Computed values

crystal & system & functional & remark & Fermi energy, from the orthorhombic Hf$_{0.5}$Zr$_{0.5}$O$_2$ VBM, at which charge states +2 and +1 are equally stable [eV] & Fermi energy, from the orthorhombic Hf$_{0.5}$Zr$_{0.5}$O$_2$ VBM, at which charge states +1 and 0 are equally stable [eV] \\
\hline
(V_O + 2H) defect near the interface of orthorhombic Hf$_{0.5}$Zr$_{0.5}$O$_2$(100) on an amorphous Al$_2$O$_3$ layer & 0.7 Å into the amorphous Al2O3 from interface 1 & r2SCAN meta-GGA & one site in one model; a metastable level in HSE06; the same calculation in HSE06 missed its lab check & 4.17 & 1.88 \\